First-principles data

Q: What does r2SCAN+rVV10//rev-vdW-DF2 give for HI adsorbed on Ir(111) precovered with 2.5 Me-amd per nm² (1.61 nm² cell, Me-amd: N,N'-dimethylacetamidinate) (remark: the same calculation in rev-vdW-DF2 missed its lab check on clean surfaces)?
A: The E_ads (negative if bound) is -0.67 eV.

Task: estimate the rev-vdW-DF2 result for MoF5* on Mo3Si(110) (Si-terminated) with 7.4 Cl per nm² pre-adsorbed (periodic surface cell of 1.35 square nanometres) (remark: this method missed its lab check on clean surfaces; the layer rearranges into a higher form than its reference, and a lower one may exist; it may split as it lands).
Answer: E_ads (negative if bound) -1.21 eV

Q: What does optB88-vdW//rev-vdW-DF2 give for cyclo[CH(SiH3)CHCHCHCH] on Ni/Si-terminated NiSi(010) (b < a < c) (remark: the same calculation in rev-vdW-DF2 missed its lab check)?
A: The E_ads (negative if bound) is -2.46 eV and the formation energy relative to SiH4(g), CH4(g) and H2(g) is 3.50 eV.

Task: estimate the r2SCAN+rVV10 result for CO on the pristine TiO2-terminated (001) surface of tetragonal SrTiO3 (0.83 intact molecules per nm²) (remark: the gap nearly closes, so it's sensitive to the cell and method; the real surface's reconstruction is left out; a bond of the surface opens).
Answer: adsorption energy E_ads (negative = exothermic) -0.99 eV

Task: estimate the r2SCAN+rVV10//rev-vdW-DF2 result for cyclo-CH2CH2CH2CH2CH2_ads at the Si/Ti-terminated Ti5Si3(0001) surface (remark: the same calculation in rev-vdW-DF2 missed its lab check; run without spin, with rev-vdW-DF2's change with spin added; the program warned about an electronic state).
Answer: E_ads (negative if bound) -0.73 eV and formation energy relative to CH4(g) and H2(g) 3.20 eV

Q: What does optB88-vdW//rev-vdW-DF2 give for CH3 adsorbed on Al/Sc-terminated Al3Sc(111) precovered with 2.5 (MeCp) per nm² (periodic surface cell of 2.03 square nanometres) (remark: the same calculation in rev-vdW-DF2 missed its lab check on clean surfaces; the surface itself rearranges; may include a further rebuilding of the surface)?
A: The E_ads (negative if bound) is -1.92 eV.

Q: What does RPBE//rev-vdW-DF2 give for H2 adsorbed on Mo(321) precovered with 3.0 (CH3)3CN per nm² (1.67 nm² cell) (remark: the same calculation in rev-vdW-DF2 missed its lab check on clean surfaces; the layer rearranges into a higher form than its reference, and a lower one may exist; an adsorbed state may be short-lived; it may split as it lands; the layer has a lower arrangement that the search missed; the search may have missed a lower arrangement of the layer)?
A: The E_ads (negative if bound) is 0.37 eV.

Q: What does HSE06-D3//r2SCAN+rVV10 give for Hf(NEtMe)4 adsorbed on α-cristobalite SiO2(101) with 4.9 F per nm² (coverage 0.61 per nm², intact) (remark: not checked against measurements)?
A: The adsorption energy E_ads (negative = exothermic) is -0.83 eV.

Task: estimate the RPBE//rev-vdW-DF2 result for SiCl4 on Si-terminated CoSi2(111) with a preadsorbed CH2CHCH2 density of 6.3 × 10¹⁴ cm⁻² (periodic surface cell of 1.12 square nanometres) (remark: the same calculation in rev-vdW-DF2 missed its lab check on clean surfaces; the surface itself rearranges; the search may have missed a lower arrangement of the layer).
Answer: E_ads (negative if bound) 0.29 eV and adsorption energy relative to that on the clean surface (positive = destabilized) 0.06 eV

Task: estimate the optB88-vdW//rev-vdW-DF2 result for CH3 adsorbed on Si-terminated tetragonal WSi2(112) precovered with 4.0 N(CH3)2 per nm² (periodic surface cell of 1.24 square nanometres) (remark: the same calculation in rev-vdW-DF2 missed its lab check on clean surfaces).
Answer: E_ads (negative if bound) -2.54 eV and adsorption energy relative to that on the clean surface (positive = destabilized) 0.34 eV

Task: estimate the r2SCAN+rVV10//rev-vdW-DF2 result for SiH2I2 adsorbed on the I-precovered (5.1 nm⁻²), Co/Si-terminated CoSi(100) surface (periodic surface cell of 1.17 square nanometres) (remark: the same calculation in rev-vdW-DF2 missed its lab check on clean surfaces; it may split as it lands; the search may have missed a lower arrangement of the layer; the slab's lower magnetic state isn't used).
Answer: E_ads (negative if bound) -0.43 eV

Q: What does RPBE//rev-vdW-DF2 give for Al-terminated D0₂₃-ZrAl3(110) with adsorbed Al(CH3CH(CH2)CH3)2Cl (remark: the same calculation in rev-vdW-DF2 missed its lab check; some starts fell apart, so it may be short-lived)?
A: The E_ads (negative if bound) is -0.16 eV and the formation energy relative to Al(s), CH4(g), HCl(g) and H2(g) is 5.09 eV.